Within ωB97M-V/SMD//B3LYP-D4 with no outer waters, [TaOCl(OH)₃(H₂O)]- in aqueous media (distorted octahedral, singlet) is found to have a net atomic charge of tantalum from intrinsic atomic orbitals of 1.82 e, a Knizia IAO charge on the ligated Cl atom of -0.74 e, a mean IAO fragment charge per hydroxido ligand of -0.48 e, an intrinsic atomic orbital (IAO) charge of the aqua ligand of 0.18 e, an IAO charge on the oxo ligand of -0.81 e and a most positive H atomic charge (IAO) of 0.439 e.

[TaF₂(OH)₄]- in aqueous media (octahedral, singlet) was studied in ωB97M-V/SMD//B3LYP-D4 with no outer waters, where its net atomic charge of tantalum from intrinsic atomic orbitals equals 2.06 e, its average net charge per F ligand from IAO population analysis equals -0.59 e, its mean IAO fragment charge per hydroxido ligand equals -0.47 e and its most positive H atomic charge (IAO) equals 0.406 e.

Within ωB97M-V/SMD//B3LYP-D4 with no outer waters, [Ta(C₂H₂O₃)(OH)₃(H₂O)] in water (distorted octahedral, singlet, ligand bound by 1 alcohol O and 1 carboxyl O; ligand, in any protonation state: glycolate) is found to have a net atomic charge of tantalum from intrinsic atomic orbitals of 1.99 e, an intrinsic atomic orbital charge on the glycolate ligand of -1.07 e, a mean IAO fragment charge per hydroxido ligand of -0.37 e, an intrinsic atomic orbital (IAO) charge of the aqua ligand of 0.18 e and a most positive H atomic charge (IAO) of 0.442 e.

aqueous [Ta(HPO4)(OH)4(H2O)]⁻ (octahedral, singlet, ligand bound by 1 phosphoryl O, protonated at phosphoryl O; ligand, in any protonation state: phosphate) was studied in ωB97M-V/SMD//B3LYP-D4 with no outer waters, where its net atomic charge of tantalum from intrinsic atomic orbitals equals 1.99 e, its IAO-derived net charge of bound HPO₄ equals -1.48 e, its mean IAO fragment charge per hydroxido ligand equals -0.40 e, its intrinsic atomic orbital (IAO) charge of the aqua ligand equals 0.08 e and its most positive H atomic charge (IAO) equals 0.427 e.

Within ωB97M-V/SMD//B3LYP-D4 with no outer waters, [Ta(C₆H₅O)(OH)₄(H₂O)] in water (octahedral, singlet, ligand bound by 1 phenolic O; ligand, in any protonation state: phenolate) is found to have a net atomic charge of tantalum from intrinsic atomic orbitals of 1.98 e, an intrinsic atomic orbital charge on the phenolate ligand of -0.50 e, a mean IAO fragment charge per hydroxido ligand of -0.41 e, an intrinsic atomic orbital (IAO) charge of the aqua ligand of 0.17 e and a most positive H atomic charge (IAO) of 0.437 e.

[Ta(C₂H₃O₂)(OH)₅]- in aqueous media (octahedral, singlet, ligand bound by 1 carboxyl O; ligand, in any protonation state: acetate) was studied in ωB97M-V/SMD//B3LYP-D4 with no outer waters, where its net atomic charge of tantalum from intrinsic atomic orbitals equals 1.98 e, its intrinsic atomic orbital charge on the acetate ligand equals -0.63 e, its mean IAO fragment charge per hydroxido ligand equals -0.47 e and its most positive H atomic charge (IAO) equals 0.407 e.

Within ωB97M-V/SMD//B3LYP-D4 with no outer waters, [Ta(C₃H₇NO₂)(OH)₅] in water (octahedral, singlet, ligand bound by 1 carboxyl O, protonated at amine N; ligand, in any protonation state: β-alaninate) is found to have a net atomic charge of tantalum from intrinsic atomic orbitals of 1.98 e, an intrinsic atomic orbital charge on the β-alaninate ligand of 0.27 e, a mean IAO fragment charge per hydroxido ligand of -0.45 e and a most positive H atomic charge (IAO) of 0.409 e.

[Ta(C₃H₄O₃)(OH)₃(H₂O)] in water (distorted octahedral, singlet, ligand bound by 1 alcohol O and 1 carboxyl O; ligand, in any protonation state: L-lactate) was studied in ωB97M-V/SMD//B3LYP-D4 with no outer waters, where its net atomic charge of tantalum from intrinsic atomic orbitals equals 1.99 e, its intrinsic atomic orbital charge on the L-lactate ligand equals -1.05 e, its mean IAO fragment charge per hydroxido ligand equals -0.37 e, its intrinsic atomic orbital (IAO) charge of the aqua ligand equals 0.18 e and its most positive H atomic charge (IAO) equals 0.442 e.